* Sb2Se3 [Fdd2]: r2SCAN+rVV10 shifted to the HSE06 gap refractive index at 589 nm (along a) 4.44, refractive index at 589 nm (along b) 2.97, refractive index at 589 nm (along c) 4.25 [measured: Sb2Se3 (Pnma): refractive index = 4.939 (at 800 nm, crystalline state, ellipsometry), refractive index = 4.05 (at 1550 nm, crystalline state, ellipsometry)]